DFT results

According to r2SCAN+rVV10, monoclinic SrAg2SnSe2S2 (C2) has a rms displacement at 298 K (Sn, a) of 0.109 Å, a rms displacement at 298 K (Sn, b) of 0.103 Å, a rms displacement at 298 K (Sn, c) of 0.115 Å, a rms displacement at 298 K (Se, a) of 0.134 Å, a rms displacement at 298 K (Se, b) of 0.117 Å and a rms displacement at 298 K (Se, c) of 0.120 Å.